Formula	Space group	System	Method	Remark	Isotropic hyperfine parameter a for ¹¹B [MHz]	Axial part b of the boron-11 hyperfine tensor (where A∥ = a + 2b) [MHz]
BN	F-43m	B on N's site, charge +3, spin 1/2, about C1 symmetry, nucleus: B with 3 N at 1.48 to 1.60 Å and 1 B at 1.67 Å, 1.67 Å from the atom with the most spin	HSE	this charge is never the stable one; in a test radical the isotropic part was over 25% off the all-electron value	36.5	12.5